With r²SCAN, we obtain for the cubic Ba1 Hg1 (211) surface (Pm-3m) an E_vac − E_F of 2.39 eV.
Calculations on the orthorhombic Ge1 S2 Sc3 (103) surface (Immm) with r²SCAN yield an E_vac − E_F of 3.40 eV.
Calculations on the (112) surface of TiRhAs (Pnma) with r²SCAN yield an E_vac − E_F of 4.44 eV.
Calculations on the tetragonal B1 W2 (101) surface (I4/mcm) with r²SCAN yield an E_vac − E_F of 4.37 eV.